DFT results

rock-salt AgBr [Fm-3m] was studied in r²SCAN0 (remark: of the electrons alone, at long wavelengths), where its refractive index equals 2.12 and its birefringence equals 0.000. As measured, it has a refractive index of 2.252 (bromargyrite, at 589 nm).
CaSi2B2O8 [Pnma] was studied in B3LYP (remark: of the electrons alone, at long wavelengths), where its refractive index equals 1.61 and its birefringence equals 0.00579. Experimentally, it has a refractive index of 1.633 (danburite, at 589 nm) and a size of the birefringence of 0.006 (danburite, single crystal, at 589 nm).